Computed values

cubic IrInBi (F-43m) by LDA → mean density of states in a window of roughly ±0.2 eV centred on EF 0.447 states/eV per atom, mean Fermi speed 6.995 10⁵ m/s
(111) cubic caesium hexachlorogermanate surface (Fm-3m), 17.1 Å slab by LDA → mean nearest-neighbour distance 2.557 Å, extent of the slab's atomic coordinates along the surface normal 14.18 Å, shortest interatomic distance 2.288 Å
rhombohedral InCu3O2 (R-3m), chlorine substituting for oxygen, 1 out of 8 by SevenNet-0 (machine-learned potential) → substitution energy E_sub 1.5 eV
W2GeSiO8 (Pmmm), neutral W vacancy (site 2 of 2), 36-atom cell by PBE → average nearest-neighbor outward relaxation at the defect site 0.079 Å, maximum atomic displacement in the host lattice 0.233 Å
tetragonal HfWTe8 (P422) by MACE-MPA-0 (machine-learned potential) → softest optical mode frequency at q = 0 (negative if unstable) 37.79 cm-1
rhombohedral Zr3C2 (R-3c), neutral native carbon interstitial, calculated in a cell of 30 atoms by LDA → mean density of states in a window of roughly ±0.4 eV centred on EF 0.519 states/eV per atom
(11-20) rhombohedral TlInP2 surface (R3m), 10.7 Å slab by PBE → calculated minimum direct band gap 0.532 eV
trigonal ordered Rb0.5Li0.5CuTe (P-3m1), neutral tellurium-on-copper antisite, calculated in a cell of 24 atoms by PBE → average nearest-neighbor outward relaxation at the defect site -0.023 Å, maximum atomic displacement in the host lattice 0.480 Å
SnSi7C8 (R3m), N substituting for C (site 7 of 8), 12.5% N by SCAN (remark: doubtful) → cell spin magnetic moment 0.906 Bohr magnetons
TaNb3P2N2 (Pm) by r2SCAN → formation energy -1.0 eV atom⁻¹
trigonal Ga3Al3PSb5 (P3m1), neutral gallium-site vacancy (site 2 of 3), calculated in a cell of 36 atoms by r2SCAN (remark: doubtful: the moment doesn't fit the electron count, so bands are partly filled on this k-mesh) → cell spin magnetic moment 0.821 Bohr magnetons, highest spin moment of any atom 0.071 Bohr magnetons
trigonal barium silicide (P-3m1), neutral silicon-site vacancy, Si-rich limit, 54-atom supercell by r2SCAN → ΔEf 1.0 eV
(110) monoclinic HfSnO4 surface (C2/m), 11.3 Å slab by PBEsol → ionization potential 7.3 eV
PtHgIn (P3m1) by r2SCAN → mean density of states in a window of roughly ±0.4 eV centred on EF 0.353 states/eV per atom
monoclinic NbWS4 (Pm), atomically thin sheet, 2-layer by PBE+D3(BJ) → cleaving energy 0.6 J m-2
(110) tetragonal ZrTaC2 surface (P4/mmm), 9.2 Å slab by PBEsol → WF 3.6 eV